Within PBEsol, SnCd₂F₆ (I4/mmm) is found to have a calculated VBM–CBM gap of 1.47 eV.

Within PBE, MoReTe₄ (P6̄m2) (at a pressure of 3 GPa) is found to have a calculated VBM–CBM gap of 0.00 eV.